{"compound": "β-Si3N4(0001) surface with 6.0 NH2/nm² and 6.0 NH/nm²", "system": "reaction N-Ta(NMe2)4* + NH3 + NH3 → N-Ta(NH2)(NMe2)3* + HNMe2 + NH3 (co-reactant's ligand exchange; following N-H* + Ta(NMe2)5 → N-Ta(NMe2)4* + HNMe2; the grafted Ta is bonded to one NH of the surface), simulation cell of area 1.50 nm²", "method": "transition-state theory on rev-vdW-DF2//r2SCAN+rVV10", "remark": "r2SCAN+rVV10 missed its lab check on barriers", "base-10 logarithm of the forward reaction rate constant (s⁻¹) from the adsorbed complex at 100 °C": -2.0, "base-10 logarithm of the forward reaction rate constant (s⁻¹) from the adsorbed complex at 200 °C": 0.4, "base-10 logarithm of the forward reaction rate constant (s⁻¹) from the adsorbed complex at 300 °C": 2.0, "base-10 logarithm of the forward reaction rate constant (s⁻¹) from the adsorbed complex at 400 °C": 3.2}
{"compound": "(10-10) surface of fluorinated wurtzite-type ZnO, 11.9 F atoms/nm²", "system": "ligand transfer F* + SiBr(CH3)3 → Br* + SiF(CH3)3, which hands Br to a top Zn atom (originally bonded to 4 F and 1 O), cell area 1.34 nm²", "method": "transition-state theory on r2SCAN+rVV10", "remark": "this method missed its lab check on barriers; the barrier may be largely the molecule's release from another site; the surface is metastable, as it has a lower form", "log10 of the surface reaction rate constant in s⁻¹ at 150 °C, from the adsorbed state": 6.0, "log10 of the surface reaction rate constant in s⁻¹ at 250 °C, from the adsorbed state": 7.2, "log10 of the surface reaction rate constant in s⁻¹ at 350 °C, from the adsorbed state": 8.1}
{"compound": "otherwise H-covered Ge(001)-2×1", "system": "reaction F* + H* → HF(g) (recombinative desorption) at the two atoms of one dimer (Ge-F and Sn-H), 2.56 nm² cell", "method": "transition-state theory on r2SCAN+rVV10", "remark": "this method missed its lab check on barriers", "log10 k (k in s⁻¹) at 300 °C": -1.2, "log10 k (k in s⁻¹) at 400 °C": 0.9, "log10 k (k in s⁻¹) at 500 °C": 2.5}
{"compound": "α-cristobalite SiO2(101) with single silanols (one OH per surface Si) at 4.9 per nm²", "system": "reaction O-Ta(NMe2)4* + O3 → O-Ta(NMe2)3(NMeCH2-OOOH)* (oxidant's insertion; following O-H* + Ta(NMe2)5 → O-Ta(NMe2)4* + HNMe2; the grafted Ta is bonded to one O of the surface), surface supercell of 1.63 nm²", "method": "transition-state theory on ωB97M-V//r2SCAN+rVV10", "remark": "not checked against measurements; a higher saddle may lie on the way; a spin crossing wasn't calculated; an electron probably moves on adsorption; one determinant describes ozone poorly; the surface has already gained unpaired spins", "log10 of the surface reaction rate constant in s⁻¹, starting from the adsorbed state, at 100 °C": 2.9, "log10 of the surface reaction rate constant in s⁻¹, starting from the adsorbed state, at 200 °C": 4.8, "log10 of the surface reaction rate constant in s⁻¹, starting from the adsorbed state, at 300 °C": 6.0, "log10 of the surface reaction rate constant in s⁻¹, starting from the adsorbed state, at 400 °C": 6.8}